DFT results

Calculations on a (100) film of CuBiO3 (about 10 Å thick (on the ordered crystal's own axes), with P for the outermost Bi) with HSE06 hybrid DFT (remark: doubtful) yield an E_vac − E_CBM of 6.68 eV.
Calculations on H substituting for O in ZrGeO4 (I41/amd) (1 in 24) with r2SCAN meta-GGA yield a cell spin magnetic moment of 1 μ_B and a highest spin magnetic moment among all atomic sites of 0.128 μ_B.